First-principles data

Crystal	Space group	Case	Theory	Remark	Result
Mo–ring bond cleavage in Mo(cyclo[CCHCHCHCH])(CO)2(NO)* on Mo(321) to give adsorbed Mo(CO)2(NO) and adsorbed cyclo[CCHCHCHCH]	-	-	RPBE//rev-vdW-DF2	the path may rise further; the barrier may be far too high, as the path may not begin at the reactant's lowest pose; only an estimate, as no saddle converged	activation energy (E_a) relative to the adsorbed reactant state 1.52 eV
CH2C(CH2)OH on Ir(111)	-	-	optB88-vdW//rev-vdW-DF2	the same calculation in rev-vdW-DF2 missed its lab check	formation energy (gas-phase references: CH4, H2O, H2) 2.04 eV
TiN(111)/a-HfO2/TiN(111) stack with 5.2 excess O nm⁻² and an interstitial H	-	interface #1, 0.9 Å from the electrode's outermost atomic layer, 8.6×10¹³/cm²	LAK	one site in one model; includes a wider rearrangement of the stack; only its sign was checked against measurements	ΔSBH for electrons (positive = increase in effective work function) 0.28 eV
glassy InGaZnO4	-	Ga atom (bonded to 4 O; 3.70 Å from the defect) at interstitial H (charge -1; as H on metal; nearest metals Zn at 1.6 Å, Zn at 1.7 Å, In at 3.2 Å, In at 3.2 Å and Ga at 3.3 Å)	LAK on r²SCAN geometries	such values missed their lab check; a learned potential made the glass; usually not the lowest form at this charge	⁷¹Ga QCC (C_Q) 23.1 MHz
MoF6 on low-cristobalite SiO2(101) with OSiMe3 and OH densities of 2.4 and 2.4 per nm², respectively	-	coverage 0.61 × 10¹⁴ cm⁻², molecular state	r²SCAN+rVV10	not checked against measurements; one of several forms of this termination	adsorption energy (negative if bound) -0.40 eV
beta-Si3N4	P63/m	vanadium (V, which isn't a vacancy) on Si's site	r²SCAN with HSE06 band edges	this method missed its lab check on levels	ZPL position for hole capture by a center of charge -1 3.04 eV; relaxation energy E_rel (hole capture, initial charge -1) 0.75 eV; average phonon energy for hole capture in charge state -1 102 meV; Huang–Rhys factor S (lower bound, hole capture, q = -1) 7.3; ΔE_b (classical, nonradiative hole capture, q = -1) 1.77 eV; PL band width W(300 K) for hole capture by the -1 state 0.66 eV
neutral complex [PtCl4(H2O)2] in water	-	six-coordinate octahedral, total spin 0	B3LYP-D4/C-PCM with 12 explicit outer waters	-	mean distance from platinum to the coordinated chlorine atoms 2.338 Å; mean Pt–O(aqua) distance 2.079 Å; number of H-bonds donated by the solute to the outer waters 4; n_HB accepted from outer-shell waters 3
Ti + Lu system (two neutral atoms in free space)	-	unrestricted formalism, lowest electronic state obtained	scalar-relativistic ωB97M-V	unlike r2SCAN's	difference between the numbers of majority- and minority-spin electrons at 1.8 Å 1; difference between the numbers of majority- and minority-spin electrons at 2 Å 1
MgF2 (110)	-	reaction Mg(CH3)* + F* → Mg vacancy + MgF(CH3)(g) at a top Mg atom (originally bonded to 5 F), periodic surface cell, 1.58 nm² in area	ωB97M-V//r²SCAN+rVV10	not checked against measurements; a state may be metastable	desorption energy (E_des) of the etch product 4.42 eV
otherwise unpassivated Si(001)-2×1 surface	-	band of the Ge-H stretch of GeH bonded to three Si (one mode per cell) at the reacting site before the step Cl* + H* → HCl(g) (at neighbouring atoms of two dimers in one row (Si-Cl and Ge-H)), computational cell 2.4 nm² in area	r²SCAN+rVV10	-	harmonic normal-mode frequency 2095 1/cm; Morse-estimated fundamental ν_01 2016 1/cm; harmonic vibrational frequency upon H-to-D isotopic substitution 1491 1/cm
tetragonal zirconia	-	P in an interstitial position (P_i)	r2SCAN	this charge state isn't settled	d_min(P–O), q = +5 1.54 Å; d_min(P–O), q = +3 1.57 Å; d_min(P–O), q = -1 1.75 Å; d_min(P–Zr), q = -3 2.41 Å
the reaction CoCl* + H* → Co* + HCl* on Co/Si-terminated CoSi2(110)	-	-	RPBE//rev-vdW-DF2	this method puts whole depositions too far uphill	ΔE of reaction with adsorbates at infinite separation 0.37 eV